compound & space group & case & functional & remark & result \\
\hline
Nb$_{3}$W & R-3m, rhombohedral & - & DFT-HSE06 & - & N(E) within ~0.2 eV of E$_{F}$ 0.943 states/eV per atom; mean magnitude of the group velocity on the Fermi surface 6.700 10⁵ m/s \\
In3Al2Sb5 & Cm & neutral Sb vacancy (site 2 of 5), 30-atom cell, from the pure elements & DFT-PBEsol & doubtful & E$_{form}$ 2.03 eV \\
V$_{3}$B$_{2}$ & P4/mbm, tetragonal & Au-on-vanadium substitution (12-fold site), substituted fraction x = 1/18 & DFT-PBEsol & - & ΔE$_{sub}$ 1.97 eV \\
CaIn$_{2}$SnTe$_{4}$ & P2/m, monoclinic & - & DFT (LDA) & - & N(E) within ~0.4 eV of E$_{F}$ 0.457 states/eV per atom \\
Ag$_{2}$CuSnS$_{4}$ & I-4, tetragonal & neutral Sn self-interstitial, 32-atom simulation cell, with respect to the elemental phases & DFT-HSE06 & doubtful: it includes the strain energy of another functional's geometry & E$_{form}$ -0.70 eV \\
MoFe$_{2}$Pt$_{3}$ & P4/mmm, tetragonal & - & DFT-PBEsol & - & magnetization M 1.09 μB/atom \\
B2 TiRu & Pm-3m & Na substituting for Ti, 1 in 16 & DFT-HSE06 & - & N(E) within ~0.4 eV of E$_{F}$ 0.208 states/eV per atom \\
MgBi$_{4}$O$_{8}$ & P-1, triclinic & F-on-O substitution (next to 3 Bi), substituted fraction x = 1/16 & DFT (LDA) & doubtful: the moment doesn't fit the electron count, so bands are partly filled on this k-mesh & total spin moment per cell 0.557 μ_B; maximum atom-resolved spin moment 0.111 μ_B \\
Cu2AlGaSeTe3 & Cm & - & DFT-PBEsol & - & mixing enthalpy with respect to Cm Cu$_{2}$Ga$_{2}$SeTe$_{3}$ and Cm Cu$_{2}$Al$_{2}$SeTe$_{3}$ -1.263 meV/atom \\
CaBi & P6$_{3}$/mmc, hexagonal & (10-10) slab, 16.8-Å-thick slab & SG4 & doubtful: it includes the strain energy of another functional's geometry & specific surface energy 0.57 J/m^2 \\
SiC2N4 & Pn-3m & Ga substituting for C, 1 in 16 & DFT-HSE06 & - & calculated largest energy gap near the Fermi level 3.661 eV; calculated HOMO-LUMO energy gap ΔE$_{HL}$ 1.167 eV; total spin moment per cell 1 μ_B; maximum atom-resolved spin moment 0.330 μ_B \\
TaZn$_{8}$ & I4/mmm, tetragonal & (100) slab, 16.3-Å-thick slab & WC & - & N(E) within ~0.2 eV of E$_{F}$ 0.370 states/eV per atom \\